Computed values

## CsHgScSe3 (cesium mercury scandium selenide) in Cmcm, no. 63
r2SCAN+rVV10 results
electron DOS effective mass: 1.1 m_e
effective DOS Nc (T = 300 K): 3e+19 per cm³
E_CB2 − E_CB1: 0.00 eV
effective mass of holes: 0.58 m_e
hole DOS mass mdh: 1.1 m_e
hole effective density of states (Nv) at 300 K: 2.9e+19 per cm³

## P1 Te4 Zr4 in C2/m, no. 12
r2SCAN+rVV10 results
unscreened Drude plasma energy: 2.20 eV
smallest principal value of unscreened ħω_p: 0.76 eV
lowest plasmon energy: 17.85 eV
solar-weighted absorptance of an optically thick sample: 55 %
daylight transmittance of a 10 nm film: 25 %
spectral width of the hyperbolic regime: 0.40 eV

## Rb2LiAlSb2 (rubidium lithium aluminum antimonide) in Ibam, no. 72
r2SCAN+rVV10 shifted to the HSE06 gap results
real part of the refractive index for E ∥ a at 589 nm: 3.40
index of refraction for b-polarized light (589 nm): 3.10
refractive index nc at 589 nm: 3.52

## Br4 Cl3 Te1 V3 in P1, no. 1
r2SCAN+U+rVV10 results
average Bader volume per V atom: 10.4 Å^3
average Bader volume per Te atom: 36.1 Å^3
average Bader volume per Br atom: 32.5 Å^3
average Bader volume per Cl atom: 28.7 Å^3

## intermetallic LaCo in R-3m, no. 166
r2SCAN+rVV10 results
CIELAB lightness L*: 79
CIELAB a*: -3
CIELAB b*: 1
CIELAB chroma: 3

## Sc2Te3 in P-31c
r2SCAN+rVV10 results
minimum scandium–tellurium bond distance d_min: 2.89 Å

## intermetallic Ca17Mg11Al in Cm, no. 8
DFT (r2SCAN) results
saturation magnetization: 0.003 T
DOS spin polarization at EF: 0.0 %

## B20 FeGe in P213, no. 198
DFT (r2SCAN) results
elastic stiffness C11: 186 GPa
elastic stiffness C12: 65.9 GPa
elastic stiffness C44: 70.5 GPa

## Ti4Ru3Zn in Pmmm
DFT (r2SCAN) results
computed electronic band gap: 0.00 eV

## AgV2S4 (silver vanadium sulfide) in C2/m, no. 12
DFT (r2SCAN) results
fractional change in magnetic moment per fractional change in volume: 0.40
K: 62.7 GPa

## Br1 Cu2 I1 O4 Ra4 in P2/m, no. 10
r2SCAN+rVV10 results
magnitude of e²qQ/h at the Br site: 28.8 MHz
maximum bromine nuclear quadrupole resonance (NQR) frequency: 14.5 MHz

## Cl1 Nd3 O8 Si2 in C2/c, no. 15
DFT (r2SCAN) results
conduction-band effective mass: 1.10 m_e

## Ca2Y2Pd3 in R-3m
DFT (r2SCAN) results
principal component of the electric field gradient at the calcium site: -1.62 ×10²¹ V/m²
electric field gradient asymmetry η at the calcium nucleus: 0.00
magnitude of e²qQ/h at the Ca site: 1.59 MHz
maximum calcium nuclear quadrupole resonance (NQR) frequency: 0.341 MHz
principal component of the electric field gradient at the yttrium site: 5.34 ×10²¹ V/m²
electric field gradient asymmetry η at the yttrium nucleus: 0.00

## K2Y2ZrSe6 (potassium yttrium zirconium selenide) in C2/m, no. 12
hybrid DFT (HSE06) results
computed direct gap Eg^dir: 2.75 eV
computed SOC-corrected band gap: 2.05 eV
computed smallest same-k valence-to-conduction gap with SOC: 2.64 eV

## intermetallic La3In2Al4 in C2/m, no. 12
DFT (r2SCAN) results
5p orbital population per In atom (occupied states): 2.3
normalized first moment of the occupied In 5p projected density of states about EF: -1.95 eV
3p orbital population per Al atom (occupied states): 2.2
normalized first moment of the occupied Al 3p projected density of states about EF: -1.99 eV

## intermetallic SrIrAl3 in Imma, no. 74
DFT (r2SCAN) results
Drude plasma energy ħΩ_p: 1.91 eV
rms band velocity at the Fermi level: 3.37 ×10⁵ m/s
electrical resistivity times electron MFP: 47.1 ×10⁻¹⁶ Ω m²
lowest Drude plasma frequency: 1.67 eV
largest principal plasma frequency: 2.05 eV
ρλ product along the best axis: 40.0 ×10⁻¹⁶ Ω m²

## intermetallic Rh4Sn5 in Fmmm, no. 69, 119Sn Mössbauer resonance
DFT (r2SCAN) results
average isomer shift relative to CaSnO3 or SnO2: 1.95 mm/s

## intermetallic Pd2Pt5In in Pbam, no. 55
DFT (r2SCAN) results
average net Bader charge per Pd atom: 0.02 e
average net Bader charge per Pt atom: -0.22 e
average net Bader charge per In atom: 1.07 e

## LiLa2SbO6 in P21/c
DFT (r2SCAN) results
splitting of the top two valence bands: 0.00 eV

## Cs2La2HfS6 in C2/m
r2SCAN+rVV10 shifted to the HSE06 gap results
energy at which direct absorption first reaches 1 per micrometre: 3.52 eV
computed E_onset − Eg: 0.31 eV
energy at which direct absorption first reaches 10 per micrometre: 3.71 eV
direct-transition absorption coefficient α(589 nm): 0.00 per μm
theoretical maximum power conversion efficiency of a 0.5 μm thick solar cell from direct absorption: 1.2 %

## intermetallic Mg8Ru in I4/mmm, no. 139
DFT (r2SCAN) results
ε2^inter(3 eV): 11
ε2^inter(5 eV): 2.2

## C8H9N3S in P21, no. 4
r2SCAN + spin-orbit coupling results
SOC-induced valence-band spin splitting: 0.00 meV
CB spin splitting: 1 meV

## CoPd3Te8 in C2/m
r2SCAN+rVV10 results
Drude plasma energy ħΩ_p: 3.49 eV
rms band velocity at the Fermi level: 5.80 ×10⁵ m/s
electrical resistivity times electron MFP: 26.3 ×10⁻¹⁶ Ω m²
lowest Drude plasma frequency: 2.87 eV
largest principal plasma frequency: 3.98 eV
ρλ product along the best axis: 21.8 ×10⁻¹⁶ Ω m²

## AgBiNiF6 (silver bismuth nickel fluoride) in P-31c, no. 163
r2SCAN+U results
average spin moment per Ni atom including induced moments: 2 μB

## AgGeF6 in P-1
DFT (r2SCAN) results
elastic stiffness C44: 27.7 GPa
elastic stiffness C55: 31.1 GPa
elastic stiffness C66: 18.9 GPa
elastic stiffness C14: 14.2 GPa
elastic stiffness C15: -7.4 GPa
elastic stiffness C16: 2.3 GPa

## SrAg2ZrCl8 (strontium silver zirconium chloride) in P-1, no. 2
r2SCAN+rVV10 results
principal component of the electric field gradient at the zirconium site: 5.63 ×10²¹ V/m²
electric field gradient asymmetry η at the zirconium nucleus: 0.58
magnitude of e²qQ/h at the Zr site: 24.0 MHz
maximum zirconium nuclear quadrupole resonance (NQR) frequency: 6.79 MHz

## BiAuOSe in P21
DFT (r2SCAN) results
E_form: -0.61 eV/atom

## La2BiO5 (lanthanum bismuth oxide) in P21/c, no. 14
DFT (r2SCAN) results
principal component of the electric field gradient at the bismuth site: -19.3 ×10²¹ V/m²
electric field gradient asymmetry η at the bismuth nucleus: 0.60
magnitude of e²qQ/h at the Bi site: 197 MHz
maximum bismuth nuclear quadrupole resonance (NQR) frequency: 31.9 MHz

## intermetallic V2In in I4/mmm, no. 139
DFT (r2SCAN) results
optical dielectric constant (real part, 633 nm): 16
imaginary part of the dielectric function at 633 nm: 27

## F5 O2 V3 in Immm, no. 71
r2SCAN+U results
average Bader volume per V atom: 8.5 Å^3
average Bader volume per O atom: 13.9 Å^3
average Bader volume per F atom: 15.2 Å^3

## KLiTcBr6 in P-31c
r2SCAN+rVV10 results
E_form: -1.14 eV/atom

## RbTl2UCl6 (rubidium thallium uranium chloride) in R3, no. 146
r2SCAN+U results
V/N: 36.5 A^3/atom